At the r2SCAN+U level, Li4Ni3Cr3Te2O16 (No. 8) shows a mean Bader charge (Li) of 0.90 e, a mean Bader charge (Ni) of 1.35 e, a mean Bader charge (Cr) of 1.90 e, a mean Bader charge (Te) of 3.36 e and a mean Bader charge (O) of -1.25 e.
According to r2SCAN+rVV10, FrAg2AuS2 (C2/m) has a distance to the next valence band of 0.21 eV.
According to r2SCAN+rVV10, Ru2I5Cl (No. 38) has a nearest neighbours (Ru–Cl) of 2.37 Å and a nearest neighbours (Ru–I) of 2.64 Å.
According to r2SCAN+U, LiTlNpBr5 (C2/c) has a magnetisation of 0.16 T.
According to r2SCAN, La4Ru2Zn (No. 166) has a states at the Fermi level of 0.74 per eV per atom.
According to r2SCAN, La2IrPd3In2 (No. 156) has a states at the Fermi level per eV per atom of its element (La 5d) of 0.56, a states at the Fermi level per eV per atom of its element (La 4f) of 0.057, a states at the Fermi level per eV per atom of its element (Ir 5d) of 0.34, a states at the Fermi level per eV per atom of its element (Pd 4d) of 0.15, a states at the Fermi level per eV per atom of its element (In 5s) of 0.048 and a states at the Fermi level per eV per atom of its element (In 5p) of 0.48.
At the r2SCAN level, Hf4Co7Ge6 (Im-3m) (remark: metallic, and in good metals electrons carry most of the heat) shows a bulk over shear modulus of 1.58, a longitudinal sound speed of 5.43 km/s, a transverse sound speed of 3.18 km/s, a mean sound speed of 3.53 km/s, a Debye temperature of 436 K and a minimum lattice thermal conductivity of 1.1 W/(m K).
At the r2SCAN level, SrAg2ZnF8 (No. 2) shows an elastic constant (C45) of -4.4 GPa, an elastic constant (C46) of -3.1 GPa and an elastic constant (C56) of -3.0 GPa.
At the r2SCAN level, BaIrO5 (No. 2) shows a mean Bader charge (Ba) of 1.70 e, a mean Bader charge (Ir) of 2.55 e and a mean Bader charge (O) of -0.85 e.
At the r2SCAN level, La2Pt3AuGa4 (P-4m2) shows a states at the Fermi level of 0.60 per eV per atom.
According to r2SCAN, TbBi2O4Cl (No. 123) has a shear modulus of 40.5 GPa, a Young's modulus of 103 GPa, a Poisson ratio of 0.28, a density of 8.35 g/cm³, a hydrostatic bulk modulus of 69.5 GPa and a universal anisotropy index of 2.0.
According to r2SCAN, MoNi3Pd3 (No. 176) has a width of hyperbolic range of 0.00 eV and a mean interband ε2 from 800 to 2500 nm of 81.
At the r2SCAN level, ZnInPS (No. 160) shows an electron density of states mass of 0.15 m_e, an effective density of conduction states at 300 K of 1.5e+18 per cm³, a distance to the next conduction band of 1.19 eV, a hole mass of 0.48 m_e, a hole density of states mass of 1.2 m_e and an effective density of valence states at 300 K of 3.2e+19 per cm³.
According to r2SCAN, LaCu2GaAl (P4/nmm) has a states at the Fermi level of 0.65 per eV per atom.
According to r2SCAN, La2Ni2GeSi (No. 99) has a resistivity times mean free path along worst axis of 24.5 ×10⁻¹⁶ Ω m².
According to r2SCAN+rVV10, Al(HPO4)(H2PO4)·H2O (No. 14) has an electron mass within layers of 0.51 m_e, an electron density of states mass of 0.50 m_e, an effective density of conduction states at 300 K of 8.9e+18 per cm³, a distance to the next conduction band of 1.70 eV, a hole mass of 10 m_e and a hole mass within layers of 8.3 m_e.
According to r2SCAN, BaZn2In (R3m) has a nearest neighbours (Zn–Zn) of 2.58 Å, a nearest neighbours (Zn–In) of 2.88 Å and a nearest neighbours (Ba–In) of 3.58 Å.
At the r2SCAN shifted to the HSE06 gap level, La2ONCl (C2/m) shows a refractive index at long wavelengths of 2.11, an electronic permittivity of 4.43, a refractive index at 589 nm of 2.18, a birefringence at long wavelengths of 0.162, a birefringence at 589 nm of 0.179 and a Abbe number of 20.
According to r2SCAN, Mo3FeNiN (No. 198) has a site moments (Mo) of -0.05 μB, a site moments (Fe) of 2.89 μB and a site moments (Ni) of 0.26 μB.
At the r2SCAN level, LaAu2Si2 (No. 139) (remark: metallic, and in good metals electrons carry most of the heat) shows an electronic thermal conductivity by Wiedemann Franz at 300 K of 42 W/(m K), a bulk over shear modulus of 2.12, a longitudinal sound speed of 4.36 km/s, a transverse sound speed of 2.35 km/s, a mean sound speed of 2.62 km/s, a Debye temperature of 290 K and a minimum lattice thermal conductivity of 0.69 W/(m K).
At the r2SCAN level, Ru2NbIn (No. 225) shows a nearest neighbours (Ru–In) of 2.75 Å and a nearest neighbours (Ru–Nb) of 2.75 Å.
According to r2SCAN, Na2MnNp2S6 (No. 12) has an electron density of states mass of 15 m_e, an effective density of conduction states at 300 K of 1.4e+21 per cm³, a distance to the next conduction band of its spin of 0.01 eV, a hole mass of 15 m_e, a hole density of states mass of 8.6 m_e and an effective density of valence states at 300 K of 6.3e+20 per cm³.
According to r2SCAN, NbFeCoAl (F-43m) has a nearest neighbours (Fe–Al) of 2.58 Å, a nearest neighbours (Nb–Co) of 2.58 Å and a nearest neighbours (Nb–Fe) of 2.58 Å.
According to r2SCAN, Ba6GaSi2 (No. 71) has a computed band gap of 0.0 eV.